First-principles data

monoclinic HfO₂ (#14), Sr_{Hf}–Sn_{Hf}, charge -1, spin 1/2, about C1 symmetry, nucleus: Hf with 7 O at 2.04 to 2.21 Å, 2.17 Å from the atom with the most spin / r2SCAN on HSE06 geometries (remark: this charge is never the stable one; the isotropic part lacks core polarization) / isotropic hyperfine coupling constant of ¹⁷⁷Hf -9.89 MHz / ¹⁷⁷Hf dipolar HFC A_dip (A∥ = A_iso + 2A_dip) -0.52 MHz